First-principles data

At the v2-sregTM level, Ce4IrSeS2 (P2/m) shows a density of states within about 0.2 eV of the Fermi energy of 1.970 states/eV per atom, a spin polarization near the Fermi level of 59.08 % and a largest local magnetic moment (spin contribution) of 0.795 μB.
At the HLE17 level, CaNiSn (P4/nmm) (ε_[001] = +2%, uniaxial) shows a density of states within about 0.2 eV of the Fermi energy of 0.732 states/eV per atom.